With r²SCAN, we obtain for an O vacancy with added H near the interface of amorphous Hf0.5Zr0.5O2 on amorphous SiO2 (0.3 Å into the amorphous Hf0.5Zr0.5O2 from interface 1) (remark: one site in one model; a lower structure may be missing; the passivant doesn't stay bonded at the defect; includes a wider rearrangement of the stack; not checked against measurements) an Eb(H) referenced to H interstitial 4.0 Å inside a-SiO₂, bound > 0, EF = EV of a-Hf₀.₅Zr₀.₅O₂ of 0.64 eV.

Calculations on H-decorated O vacancy near the interface of amorphous HfO₂ on amorphous SiO₂ (depth in a-HfO₂ = 0.3 Å, relative to interface 1) with r²SCAN (remark: one site in one model; its depth differs with its charge; not checked against measurements) yield a H dissociation energy to interstitial H 4.0 Å into a-SiO₂, EF at the CBM of a-HfO₂ of 0.65 eV.